DFT results

According to r2SCAN, IrSrBa2O6 (C2/m) has a minimum optical phonon frequency at q = 0 of 54 1/cm.